Calculated properties

## rupture of the Si–N linkage upon OH⁻ attack on Si(NH₂)₂(OH)–N(SiH₃)₂ (a molecular model of silicon nitride) in aqueous media, associative attack at 1 molar etchant, with 3 more water molecules included explicitly
ωB97M-V/SMD//B3LYP-D4 results
remark: this method missed its lab check; ωB97M-V's Si-N barriers are far below those from measured etch rates
gas-phase electronic component of the free-energy barrier at 25 °C: 38.6 kJ/mol
continuum solvation correction ΔΔG_solv to the free-energy barrier at 25 °C: 18.2 kJ/mol
zero-point energy contribution to the Gibbs free energy of activation at 25 °C: -2.8 kJ/mol
thermal enthalpy component of the free energy barrier at 25 °C: -3.3 kJ/mol
entropy correction (-TΔS) to the Gibbs activation energy at 25 °C: 8.0 kJ/mol

## acid hydrolysis of the Y–O bond in the Y₂O₃ cluster model Y(OH)₂(H₂O)-OY(OH)₂(H₂O) by aqueous H₃O⁺, reactants plus 3 explicit H2O, etchant conc. 1 M, hydrolysis route
ωB97M-V/SMD//B3LYP-D4 results
remark: this method missed its lab check; the metal has fewer neighbors than in many solids, so may react far more easily than its film; the metal may hold too few waters; ωB97M-V's barriers on metals are below measured ones; forms with a further bridge, which can be much lower, were left out
gas-phase electronic component of the free-energy barrier at 25 °C: 86.8 kJ/mol
continuum solvation correction ΔΔG_solv to the free-energy barrier at 25 °C: -46.6 kJ/mol
zero-point energy contribution to the Gibbs free energy of activation at 25 °C: 7.5 kJ/mol
thermal enthalpy component of the free energy barrier at 25 °C: -6.8 kJ/mol
entropy correction (-TΔS) to the Gibbs activation energy at 25 °C: 14.0 kJ/mol

## aqueous cleavage of the Sb-O bond of Sb(OH)2-OSb(OH)2 (a cluster model of the native oxide of a III-V compound of Sb) by water, 3 additional explicit water molecules, pure water, associative mechanism
ωB97M-V/SMD//B3LYP-D4 results
remark: this method missed its lab check
gas-phase electronic component of the free-energy barrier at 25 °C: 16.9 kJ/mol
continuum solvation correction ΔΔG_solv to the free-energy barrier at 25 °C: 14.5 kJ/mol
zero-point energy contribution to the Gibbs free energy of activation at 25 °C: -3.7 kJ/mol
thermal enthalpy component of the free energy barrier at 25 °C: -4.2 kJ/mol
entropy correction (-TΔS) to the Gibbs activation energy at 25 °C: 54.9 kJ/mol

## the aqueous cleavage of the P-O bond of PH(O)(OCH2CH3)-OCH2CH3 by OH⁻, 3 further explicit waters, etchant at 1 mol/L, associative path
ωB97M-V/SMD//B3LYP-D4 results
remark: this method missed its lab check
gas-phase electronic component of the free-energy barrier at 25 °C: -55.1 kJ/mol
continuum solvation correction ΔΔG_solv to the free-energy barrier at 25 °C: 53.6 kJ/mol
zero-point energy contribution to the Gibbs free energy of activation at 25 °C: 11.7 kJ/mol
thermal enthalpy component of the free energy barrier at 25 °C: -1.6 kJ/mol
entropy correction (-TΔS) to the Gibbs activation energy at 25 °C: 57.9 kJ/mol

## aqueous cleavage of the B-N bond of B(OH)2-NHB(NH2)2 (a cluster model of boron nitride) by HF with H3O⁺, 3 additional explicit water molecules, 1 M preassociated etchant, associative pathway
ωB97M-V/SMD//B3LYP-D4 results
remark: this method missed its lab check
gas-phase electronic component of the free-energy barrier at 25 °C: 33.0 kJ/mol
continuum solvation correction ΔΔG_solv to the free-energy barrier at 25 °C: -6.9 kJ/mol
zero-point energy contribution to the Gibbs free energy of activation at 25 °C: 5.1 kJ/mol
thermal enthalpy component of the free energy barrier at 25 °C: -4.5 kJ/mol
entropy correction (-TΔS) to the Gibbs activation energy at 25 °C: 12.2 kJ/mol

## the aqueous cleavage of the Si-Cl bond of Si(OSiH3)3-Cl (a cluster model of SiO2 with leftover Cl) by OH⁻, 3 further explicit waters, etchant at 1 mol/L, direct path with no adduct
ωB97M-V/SMD//B3LYP-D4 results
remark: this method missed its lab check
gas-phase electronic component of the free-energy barrier at 25 °C: -106.1 kJ/mol
continuum solvation correction ΔΔG_solv to the free-energy barrier at 25 °C: 68.6 kJ/mol
zero-point energy contribution to the Gibbs free energy of activation at 25 °C: 14.7 kJ/mol
thermal enthalpy component of the free energy barrier at 25 °C: -4.7 kJ/mol
entropy correction (-TΔS) to the Gibbs activation energy at 25 °C: 71.9 kJ/mol

## Si-Si oxidation in the Si(OH)₃-SiH₃ silicon cluster model by H₂O₂(aq), explicit solvation by 4 extra waters, 1 molar etchant, oxidation in more than one elementary step
ωB97M-V/SMD//B3LYP-D4 results
remark: this method missed its lab check
gas-phase electronic component of the free-energy barrier at 25 °C: 21.4 kJ/mol
continuum solvation correction ΔΔG_solv to the free-energy barrier at 25 °C: 13.8 kJ/mol
zero-point energy contribution to the Gibbs free energy of activation at 25 °C: 4.3 kJ/mol
thermal enthalpy component of the free energy barrier at 25 °C: -3.7 kJ/mol
entropy correction (-TΔS) to the Gibbs activation energy at 25 °C: 60.1 kJ/mol

## aqueous cleavage of the Si-H bond of SiH-H on an edge of a ten-atom cage cut from silicon and capped with H, as on a (100) face (a cluster model of silicon) by OH⁻, associative attack at 1 molar etchant, with 3 more water molecules included explicitly
ωB97M-V/SMD//B3LYP-D4 results
remark: this method missed its lab check
gas-phase electronic component of the free-energy barrier at 25 °C: -75.3 kJ/mol
continuum solvation correction ΔΔG_solv to the free-energy barrier at 25 °C: 75.7 kJ/mol
zero-point energy contribution to the Gibbs free energy of activation at 25 °C: 6.1 kJ/mol
thermal enthalpy component of the free energy barrier at 25 °C: -2.4 kJ/mol
entropy correction (-TΔS) to the Gibbs activation energy at 25 °C: 60.6 kJ/mol

## aqueous HF/acetic acid etch step that breaks the Si-O bond of the SiO₂ model cluster Si(OSiH₃)(OH)₂-OSiH₃, 3 additional explicit water molecules, 1 M preassociated etchant, associative pathway
ωB97M-V/SMD//B3LYP-D4 results
remark: this method missed its lab check
gas-phase electronic component of the free-energy barrier at 25 °C: -29.0 kJ/mol
continuum solvation correction ΔΔG_solv to the free-energy barrier at 25 °C: 3.3 kJ/mol
zero-point energy contribution to the Gibbs free energy of activation at 25 °C: 14.5 kJ/mol
thermal enthalpy component of the free energy barrier at 25 °C: -5.1 kJ/mol
entropy correction (-TΔS) to the Gibbs activation energy at 25 °C: 70.6 kJ/mol

## H₃PO₄-facilitated splitting of the Si–N linkage of SiF₃-NHSiH₃ (a molecular model of silicon nitride) by water in aqueous media, associative attack at 1 molar etchant, with 3 more water molecules included explicitly
ωB97M-V/SMD//B3LYP-D4 results
remark: this method missed its lab check; ωB97M-V's Si-N barriers are far below those from measured etch rates
gas-phase electronic component of the free-energy barrier at 25 °C: 0.3 kJ/mol
continuum solvation correction ΔΔG_solv to the free-energy barrier at 25 °C: -24.9 kJ/mol
zero-point energy contribution to the Gibbs free energy of activation at 25 °C: 2.0 kJ/mol
thermal enthalpy component of the free energy barrier at 25 °C: -5.7 kJ/mol
entropy correction (-TΔS) to the Gibbs activation energy at 25 °C: 67.4 kJ/mol

## aqueous cleavage of the Si-O bond of Si(OH)2-O in the ring Si(OH)2O(Si(OH)2O)3 (a cluster model of SiO2) by water, 3 additional explicit water molecules, pure water, associative mechanism
ωB97M-V/SMD//B3LYP-D4 results
remark: this method missed its lab check
gas-phase electronic component of the free-energy barrier at 25 °C: 118.9 kJ/mol
continuum solvation correction ΔΔG_solv to the free-energy barrier at 25 °C: -37.6 kJ/mol
zero-point energy contribution to the Gibbs free energy of activation at 25 °C: -4.3 kJ/mol
thermal enthalpy component of the free energy barrier at 25 °C: -5.0 kJ/mol
entropy correction (-TΔS) to the Gibbs activation energy at 25 °C: 9.8 kJ/mol

## aqueous cleavage of the Si-C bond of Si(OH)3-CH2Cl (a cluster model of a low-k film, as made or after a plasma) by HF2⁻, associative attack at 1 molar etchant, with 3 more water molecules included explicitly
ωB97M-V/SMD//B3LYP-D4 results
remark: this method missed its lab check
gas-phase electronic component of the free-energy barrier at 25 °C: -40.0 kJ/mol
continuum solvation correction ΔΔG_solv to the free-energy barrier at 25 °C: 104.4 kJ/mol
zero-point energy contribution to the Gibbs free energy of activation at 25 °C: 8.1 kJ/mol
thermal enthalpy component of the free energy barrier at 25 °C: -2.3 kJ/mol
entropy correction (-TΔS) to the Gibbs activation energy at 25 °C: 58.0 kJ/mol